First-principles data

formula  space group  system  method  result
V2Co2BaO8  I4_1/acd  -  r²SCAN+U  net magnetic moment μ 0.00 μ_B/atom
Gd2W4O15  P21/c  interstitial Cl  DFT-r2SCAN  single-atom chlorine binding energy in the host -1.13 eV; effective volume of one added chlorine atom 0.3 Å3; Cl-induced change in net cell magnetic moment (one atom added) 1 Bohr magnetons
Zr27AsTe26  P-6m2  -  DFT-r2SCAN  bulk modulus B 101 GPa
Al2NiO4  Pnma  -  r²SCAN+U  maximum local magnetic moment 1.67 Bohr magnetons; μ_0M_s 0.00 T; energy of the lowest non-ferromagnetic order relative to the ferromagnetic state -2.7 meV per magnetic atom
AgZr7O16  P1  -  DFT-r2SCAN  ΔEf -3.19 eV atom⁻¹
Sc2GeS  I4_1/amd  -  DFT-r2SCAN  ΔEf -1.54 eV atom⁻¹
AlCoFe14  Cmmm  -  DFT-r2SCAN  maximum local magnetic moment 2.83 Bohr magnetons; μ_0M_s 2.37 T; unsigned degree of spin polarisation at EF 37 %; energy of the lowest non-ferromagnetic order relative to the ferromagnetic state 95 meV per magnetic atom
Y4As3S  I4/mmm  -  DFT-r2SCAN  volume 23.8 Å3/atom
Zr3C2  C2/m  without spin polarization  DFT-r2SCAN  ρ_calc 6.30 g/cm³; E_coh 7.27 eV atom⁻¹; DOS at the Fermi level 0.403 per eV per atom
WO2ClF  Cc  -  r²SCAN+D4  ρ_calc 5.12 g/cm³; energy relative to competing phases 19 meV atom⁻¹
TcSn16Ca7O32  Cm  -  DFT-r2SCAN  ρ_calc 5.46 g/cm³; E_coh 4.90 eV atom⁻¹
ZnCaF4  I4_1/a  -  DFT-HSE06  ΔEf -3.28 eV atom⁻¹